DFT results

Crystal  Case  Functional  Remark  Result
Si(100)-(2×1), with one NH2 and one H on each dimer, and every NH2 on the same side of the row  reaction N-H* + Zr(NMe2)4 → N-Zr(NMe2)3* + HNMe2 (first ligand exchange), 1.18 nm² cell  transition-state theory on HSE06-D3(BJ)//r²SCAN+rVV10  r2SCAN+rVV10 missed its lab check on barriers  base-10 log of the elementary-step rate constant, in s⁻¹, from the adsorbed initial state at 100 °C 6.8; base-10 log of the elementary-step rate constant, in s⁻¹, from the adsorbed initial state at 200 °C 7.8; base-10 log of the elementary-step rate constant, in s⁻¹, from the adsorbed initial state at 300 °C 8.5; base-10 log of the elementary-step rate constant, in s⁻¹, from the adsorbed initial state at 400 °C 8.9
α-cristobalite SiO2(101) surface with a single-silanol density of 4.9 nm⁻²  reaction O-Si(OEt)3* → O-Si(OH)(OEt)2* + CH2=CH2 (alkene elimination; following O-H* + Si(OEt)4 → O-Si(OEt)3* + EtOH; the grafted Si is bonded to one O of the surface), 1.63 nm² cell  transition-state theory on RPBE//r²SCAN+rVV10  not checked against measurements  common logarithm of the reaction rate constant over the barrier (s⁻¹) at T = 100 °C -12.1; common logarithm of the reaction rate constant over the barrier (s⁻¹) at T = 200 °C -6.8; common logarithm of the reaction rate constant over the barrier (s⁻¹) at T = 300 °C -3.4; common logarithm of the reaction rate constant over the barrier (s⁻¹) at T = 400 °C -1.0
Si(001)-(2×1):H  reaction GeH2(g) + H* → GeH3* (insertion in a surface bond) at a surface Ge atom next to Ge, 2.36 nm² cell  transition-state theory on r²SCAN+rVV10  not checked against measurements  log10[k(400 °C)/s⁻¹], starting from the adsorbed state 12.2